Computed values

Compound & Symmetry & System & Method & Remark & Result \\
\hline
the gas-phase oxidative addition Pt(CH3)2(CO) + HI → PtH(CH3)2I(CO) & - & - & PW6B95-D3(BJ)//ωB97X-D3(BJ) & the same calculation in ωB97M-V missed its lab check on transition metals' reaction enthalpies; a species has a lower, rearranged form & 298 K reaction enthalpy -71.4 kJ mol⁻¹ \\
the reaction CH3CH2OH* → CH2CH2OH* + H* on Ir(111) precovered with 2.9 CH2CHCH2 per nm² & - & 1.03 nm² cell & optB88-vdW//rev-vdW-DF2 & the same calculation in rev-vdW-DF2 missed its lab check on clean surfaces' barriers & Ea from the adsorbed reactant 1.05 eV; Ea,rev (from separately adsorbed products) 0.97 eV \\
a-SiO2 functionalized with OH at 4.1 groups/nm² & - & Br atom (in a molecule with no bond to the surface; bonded to Ti; one of 4 alike) of intact adsorbed TiBr4, at a coverage of 0.69/nm² & r2SCAN+rVV10 & one small patch, and a learned potential made the glass; the surface is metastable, as it has a lower form & r(Br-Ti) 2.31 Å; vertical position with respect to the top non-H surface atom prior to adsorption -1.7 Å \\
polar orthorhombic (Pca21) ZrO2 with Sr on 6.25% of the cation sites and Mo on 6.25% of the cation sites & - & stress-free, one quasi-random Zr28Sr2Mo2O64 cell, lowest unconstrained path found for polarization reversal in 32 formula units & DFT (LDA) & not checked against measurements; the path passes a structure below both polar states; its saddle is one of uniform reversal & ΔEsw (switching barrier) 5.9 meV per formula unit \\
monoclinic HfO2 & P2_1/c, monoclinic & Ba incorporated on the Hf sublattice complexed with Zr incorporated on the Hf sublattice, charge -1, spin 1/2, about C1 symmetry, nucleus: Ba with 8 O at 2.38 to 3.28 Å, part of the defect, 4.43 Å from the atom with the most spin & DD-PBE0 on HSE06 geometries & this charge is never the stable one & quadrupole coupling constant eQV_zz/h of ¹³⁷Ba -118 MHz; spin density integrated over the atom's Voronoi cell 0.023 electrons \\
Si(111) with hydrogen termination & - & reaction SnCl2(g) + H* → SnHCl2* (insertion in a surface bond) at a surface Si atom, cell area 1.15 nm² & RPBE//r2SCAN+rVV10 & not checked against measurements & Ea (from the adsorbed state) 1.65 eV; energy of the transition state with respect to the infinitely separated reactants 1.71 eV; Ea,rev 1.31 eV; overall kinetic barrier (largest E_later − E_earlier over all pairs of states) 1.71 eV \\
SiHI2 adsorbed on Si-terminated tetragonal MoSi2(112) precovered with 5.6 I per nm² & - & 1.24 nm² cell & RPBE//rev-vdW-DF2 & the same calculation in rev-vdW-DF2 missed its lab check on clean surfaces; the surface itself rearranges; the layer rearranges into a higher form than its reference, and a lower one may exist; an adsorbed state may be short-lived; the search may have missed a lower arrangement of the layer & adsorption energy relative to that on the clean surface (positive = destabilized) 2.14 eV \\
clean (0001)-oriented α-Al2O3 surface & - & surface Al atom (bonded to 3 O, and to N of the adsorbate; 0.3 Å above the adsorbate-free surface's top heavy atom) beside intact adsorbed SiH2(NMe2)2, at a coverage of 0.73/nm² & HSE06 ΔSCF on r2SCAN+rVV10 geometries & its lab check passed, but had no case like this; partly dissociated, with a bond stretched by over 18%; its calibration, in a metal, may not carry over; a bond of the surface opens & BE(Al 2p3/2) relative to E_vac of the surface prior to adsorption (single-line experimental calibration) 77.75 eV \\
the aqueous oxidation of the Si-Si bond of SiF3-SiH2OH (a cluster model of silicon) by H2O2 & - & 3 further explicit waters, etchant at 1 mol/L, multistep oxidation & ωB97M-V/C-PCM//B3LYP-D4 & this method missed its lab check & Gibbs free energy of the reactant complex relative to the separated reactants at 25 °C 18.1 kJ mol⁻¹; G_rel of the 1st TS (forming Si–O bond, 25 °C, zero at separated reactants) 32.5 kJ mol⁻¹; free energy of intermediate 1 (adduct) at 25 °C with respect to the separated reactants 31.7 kJ mol⁻¹; ΔG(IM2) relative to isolated reactants (adduct, T = 25 °C) 29.9 kJ mol⁻¹; Gibbs energy of the third transition state relative to the separated reactants (2 Si-O bonds form, Si-Si breaks, O-O breaks and H transfer, 25 °C) 55.3 kJ/mol; Gibbs energy ΔG of the post-reactive complex relative to the reactants at infinite separation (25 °C) -556.6 kJ mol⁻¹ \\
HfZrO4 & Pc, monoclinic & C incorporated on the O sublattice complexed with La incorporated on the Hf sublattice, polar orthorhombic phase, Hf and Zr in alternate (001) planes, charge 0, spin 1/2, on the O site with 2 Hf and 2 Zr at a mean 2.19 Å, about C1 symmetry, nucleus: Hf with 6 O at 2.00 to 2.30 Å and 1 C at 2.17 Å, 2.17 Å from the atom with the most spin & PBEsol on HSE06 geometries & this charge is never the stable one; the isotropic part lacks core polarization & A_iso(¹⁷⁷Hf) 2.79 MHz; axial part (A∥ − A_iso)/2 of the ¹⁷⁷Hf hyperfine tensor 1.93 MHz \\
loss of one O atom from adsorbed RuOF4 to the Ru(0001) surface, leaving RuF4* and O*, at a fluorine precoverage of 11.8 atoms per nm² & - & supercell area of 1.02 nm² & rev-vdW-DF2 & - & length of the breaking Ru-O bond in the transition state 2.85 Å; magnitude of the TS imaginary frequency with the slab atoms held fixed 96 cm^-1; Q_ads^TS (Bader, net) -1.37 e; ZPE difference between transition state and initial state 0.00 eV \\
diamond(111), with one H on each top C atom & - & etch step (*C)3CH + O(g) → (*C)3C• + OH(g) (O• taking H), 0.88 nm² cell & HSE06-D3(BJ)//r2SCAN+rVV10 with a ωB97M-V cluster correction & r2SCAN+rVV10 missed its lab check on barriers; a spin crossing wasn't calculated; no saddle was found; other bonds change too; semilocal DFT tends to lower or remove radicals' barriers; the barrier from the intact adsorbed state is unknown & overall activation energy with desorption included, taken as the largest climb from any state to a later one 4.43 eV \\
SiHF3(ads) → SiHF2(ads) + F(ads) on HfSi(210) (Si termination, b < c < a setting) & - & - & harmonic transition-state theory on r2SCAN+rVV10//rev-vdW-DF2 & the same calculation in rev-vdW-DF2 missed its lab check on barriers & log10 of the forward rate coefficient in s⁻¹ at 200 °C 9.7; log10 of the forward rate coefficient in s⁻¹ at 300 °C 10.2; log10 of the forward rate coefficient in s⁻¹ at 400 °C 10.6; log10 kb (s⁻¹ per site, unit coverages) at 300 °C 9.6; log10 of the reaction probability per incident gas molecule at 300 °C 0.0 \\
Mg at the Σ5 (210)[001] symmetric tilt grain boundary in bcc W & - & substituting for W, 1.11 solute atoms per nm² & PBEsol+SOC + Landauer transport & the same calculation in r2SCAN missed its lab check on pure metals' clean boundaries; may not be converged & RA_doped − RA_clean 0.11 fΩ m²; resistance–area product (RA) 1.70 fΩ m²; average reflection probability R 57.4 %; areal Landauer conductance 0.3377 ×10¹⁵ S/m² \\
the fourth intermediate in the aqueous cleavage of the Si-Si bond of SiH(NH2)2-SiH3 (a cluster model of silicon-rich nitride) by HF & - & 3 further explicit waters, etchant at 1 mol/L, associative path; at this point: with the bond broken and a new group on the center & B3LYP-D4/C-PCM & - & Si–Si distance to the leaving group 4.913 Å \\
amorphous In-Ga oxide (In:Ga = 1:2) & - & Ga atom (neighbours O at 1.82, 1.84, 1.85 and 1.86 Å; nearest metal Ga at 2.97 Å; 6.5 Å from the defect) at an O vacancy holding one H (charge 0; as H on metal; the missing O was bonded to 2 In and 2 Ga; nearest metals Ga at 1.7 Å, Ga at 2.3 Å, In at 2.4 Å, In at 2.6 Å and Ga at 3.6 Å) & HSE06 on r2SCAN geometries & not checked against measurements; a learned potential made the glass; it may ionize in a larger cell; this method's Ga and In couplings were 30 to 70% too small in two measured radicals; the isotropic part lacks core polarization; this form is never the stable one in HSE06 & A_iso(⁶⁹Ga) 163 MHz; ⁶⁹Ga hyperfine tensor eigenvalue closest to zero 158 MHz; gallium-69 principal hyperfine parameter A of intermediate magnitude 158 MHz; ⁶⁹Ga hyperfine coupling Azz (largest-magnitude principal value) 173 MHz \\
wurtzite AlN & - & Hf incorporated on the Al sublattice complexed with Zn incorporated on the Al sublattice, charge -1, spin 1/2, about Cs symmetry, nucleus: N with 4 Al at 1.87 to 1.90 Å, 3.66 Å from the atom with the most spin, mean of 2 alike & PBEsol on HSE06 geometries & - & ¹⁴N Fermi contact hyperfine constant 17.0 MHz; dipolar hyperfine coupling T of ¹⁴N (A∥ = A_iso + 2T) 0.81 MHz; spin density integrated over the atom's Voronoi cell 0.033 electrons \\
amorphous ternary oxide containing indium and zinc in a mole ratio of 1 to 5 & - & Zn atom (bonded to 4 O; 3.77 Å from the defect) at an O vacancy (charge +2; the missing O was bonded to 2 In and 2 Zn; nearest metals In at 2.4 Å, In at 2.5 Å, Zn at 2.6 Å, Zn at 2.6 Å and Zn at 3.4 Å) & HSE06 on r2SCAN geometries & such values missed their lab check; a learned potential made the glass & ⁶⁷Zn C_Q 15.9 MHz \\
monoclinic (P21/c) Hf0.5Zr0.5O2 where Sc occupies 6.25% of the cation sites and Cl occupies 3.12% of the anion sites & - & zero stress, one Hf15Zr15Sc2O62Cl2 special quasirandom structure (SQS) & HSE06 on r2SCAN+rVV10 geometries & not checked against measurements & calculated E_gap (counting any defect levels) 5.42 eV \\
rock salt GaN with Be on 8.33% of the cation sites and Ge on 8.33% of the cation sites & - & stress-free, one quasi-random Ga40Be4Ge4N48 cell & r2SCAN+rVV10 & - & cell volume divided by the number of cation sites 18.52 Å^3 \\
Sc_Ta in TaSi2(10-12) (Si-terminated, site depth 4.2 Å) & - & - & RPBE on rescaled rev-vdW-DF2 geometries & the same calculation in rev-vdW-DF2 missed its lab check on pure metals & ΔE_sub (Sc from Sc(s), Ta to Ta(s)) 0.53 eV \\
4H-SiC & P6_3mc, hexagonal & Mo incorporated on the Si sublattice, 4H polytype, charge 0, spin 1, on the quasi-cubic site of Si, about C3v symmetry, nucleus: Si with 4 C at 1.86 to 1.89 Å, 3.12 Å from the atom with the most spin, mean of 9 alike & DD-PBE0 on HSE06 geometries & the isotropic part lacks core polarization & isotropic part of the ²⁹Si hyperfine tensor -24.5 MHz; ²⁹Si anisotropic hyperfine parameter b (with A∥ = a + 2b) -1.51 MHz \\
amorphous ternary oxide containing indium and zinc in a mole ratio of 1 to 1 & - & O atom (of those within 4 Å) whose 1s level changes most at an O vacancy (charge +2) & HSE06 ΔSCF on r2SCAN geometries & not checked against measurements; a learned potential made the glass; without the cell's charged background, about 0.2 eV higher per unit of positive charge; some sites aren't minima in HSE06; some sites include a lasting rearrangement of the glass & O 1s ⟨ΔEb⟩ over 32 sites (zero at the mean O binding energy of the film without defects) 0.39 eV; XPS binding-energy shift of O 1s from the oxygen average in the defect-free film (lowest value among 32 sites) -0.70 eV; O 1s binding energy minus its mean over O atoms in the defect-free film, highest of 32 sites 1.30 eV; average O 1s BE shift for the 9 sites with 2 In and 2 Zn nearest neighbors (vs. the O mean in the defect-free film) 0.33 eV; O 1s core-level shift (CLS) averaged over the 4 sites with 3 In as bonded neighbours and referenced to the mean O binding energy in the defect-free film 0.23 eV; average O 1s BE shift for the 8 sites with 3 In and 1 Zn nearest neighbors (vs. the O mean in the defect-free film) 0.53 eV \\
ZnO (wurtzite), Sc content 12.5% of cation sites, compensating cation vacancies 6.25% of cation sites & - & zero stress, single Zn39Sc6O48 SQS, monodomain state & DFT-PBEsol & not checked against measurements & e33 1.52 C/m²; e31 -0.43 C/m²; e15 -0.34 C/m²; effective e31 of a clamped film -1.34 C/m² \\